DFT results

With ωB97X-D3(BJ), we obtain for gaseous disilazane⁺ (doublet, cation of: disilazane) a shortest Si–H bond of 1.471 angstrom, a maximum Si–H bond length of 1.480 angstrom, a bond distance d(Si–N) of 1.827 angstrom and a bond distance d(N–H) of 1.023 angstrom.

With r2SCAN on HSE06 geometries, we obtain for Hᵢ-Oᵢ in c-silicon (charge 0, spin 1/2, about Cs symmetry, nucleus: Si with 4 Si at 2.35 to 2.36 Å, 3.51 Å from the atom with the most spin, mean of 2 alike) (remark: this charge is never the stable one; probably depends on the cell's size; the isotropic part lacks core polarization) a ²⁹Si Fermi contact term of -23.5 MHz and a ²⁹Si dipolar hyperfine coupling T (A∥ = a_iso + 2T) of 1.15 MHz.

With r2SCAN+rVV10, we obtain for a C atom (bonded to 2 H, O and C) of intact adsorbed EtOH on TaN(100) (cubic, clean, distorted) (θ = 0.65 nm⁻²) (remark: the thin slab distorts; the surface is metastable, as it has a lower form) a d(C–H) of 1.09 angstrom, a d(C–O) of 1.45 angstrom, a r(C-C) of 1.51 angstrom and a height z (z = 0 at the top heavy atom of the adsorbate-free surface) of 2.5 angstrom.

Calculations on EtSH adsorbed on bare β-Ga2O3(010) (molecular adsorption, coverage 0.73 nm⁻²) with r2SCAN+rVV10 (remark: the surface is metastable, as it has a lower form; at best metastable, as a reacted form is lower in r2SCAN+rVV10) yield an adsorbate net charge from Bader analysis of 0.20 e and a vacuum-level change caused by the adsorbate of -0.79 eV.

Calculations on an ordered monolayer of the phosphonic acid C6H7O3P (R-PO(OH)2 → RPO3H* + ½ H2, R = phenyl) on bare Mo(110) (3.58 molecules per nm², 1 per cell) with rev-vdW-DF2 (remark: this kind of calculation missed its lab check) yield a monolayer thickness (top atom of the uncoated surface to top atom of the molecules, excluding H) of 6.6 angstrom.

Calculations on the etch step (*O)2SiF2 + H2(g) → (*O)SiHF2 + *OH (H2 breaking the Si-O back bond; once the site has reacted with 1 HF) on amorphous SiO₂ surface with a coverage of 4.1 OH/nm² (fourfold-coordinated Si, initially 1.57/1.58 Å from its F neighbors and 1.60/1.61 Å from its O neighbors, 1.61 Å bond dissociates, 1.45 nm² simulation cell) with transition-state theory on HSE06-D3(BJ)//r2SCAN+rVV10 with a ωB97M-V cluster correction (remark: r2SCAN+rVV10 missed its lab check on barriers; one patch of a glass that a learned potential made; one site of one small amorphous model; the surface is metastable, as it has a lower form) yield a base-10 logarithm of the reaction rate in s⁻¹ per unoccupied site, starting from the gaseous reactant at 1 Torr and 25 °C of -38.2, a base-10 logarithm of the reaction rate in s⁻¹ per unoccupied site, starting from the gaseous reactant at 1 Torr and 250 °C of -20.1 and a base-10 logarithm of the reaction rate in s⁻¹ per unoccupied site, starting from the gaseous reactant at 1 Torr and 600 °C of -10.5.

With HSE06 on r2SCAN geometries, we obtain for an O atom (bonded to 1 In, 1 Ga and 1 Zn; to 1 In, 1 Ga and 2 Zn without the defect; 1.61 Å from the defect) at interstitial H (charge +1; as a hydroxyl; nearest metals Zn at 2.2 Å, Zn at 2.4 Å, Ga at 2.4 Å, Zn at 2.5 Å and Zn at 2.5 Å) in amorphous oxide with a metal composition of In:Ga:Zn = 1:3:2 (remark: such values missed their lab check; a learned potential made the glass; the sign means little, as η is near 1) a ¹⁷O C_Q of 4.14 MHz.

Calculations on tetragonal CaPd₂P₂ (space group #139) with PBEsol (remark: not checked against measurements) yield an a-axis ρ₀λ figure of merit in the constant-mean-free-path approximation of 15.8 ×10⁻¹⁶ Ω m², a resistivity–mean free path product for transport along c, constant-λ approximation of 9.47 ×10⁻¹⁶ Ω m² and a direction-averaged ρ₀λ product (constant mean free path approximation) of 12.9 ×10⁻¹⁶ Ω m².